DFT results

crystal & space group & case & theory & remark & result \\
\hline
Mo & Im-3m & S on Mo's site at the 1/2⟨111⟩ screw dislocation, Burgers vector 1/2⟨111⟩, line along ⟨111⟩, one defect per 8.1 Å of line & RPBE on PBEsol geometries & the same calculation in r2SCAN missed its lab check in other metals & binding energy to the dislocation (positive if they attract) 1.08 eV \\
SiHCH3 adsorbed on Cu(111) & - & - & r²SCAN+rVV10//rev-vdW-DF2 & the same calculation in rev-vdW-DF2 missed its lab check & formation energy (against CH4(g), SiH4(g) and H2(g)) -0.32 eV \\
zinc-blende InSb & F-43m & Si on In's site, with the pure elements as reservoirs & r²SCAN+rVV10 with HSE06 band edges & an unsure finite-size correction; not checked against measurements & formation energy with Fermi level in mid gap 1.01 eV; most stable charge with Fermi level in mid gap 1 e \\
hydroxylated monoclinic HfO2(-111), with 2.3 terminal OH and 2.3 bridging OH per nm² & - & surface O atom (bonded to 3 Hf, and to Mo of the adsorbate; 1.1 Å below the adsorbate-free surface's top heavy atom) beside the adsorbed product of the step O-H* + MoF6 → O-MoF5* + HF, coverage 0.76 per nm² & r²SCAN+rVV10 & the product may have lower forms & shortest bond length O-Hf 2.15 Å; longest bond length O-Hf 2.50 Å; bond length O-Mo (to the adsorbate) 2.03 Å \\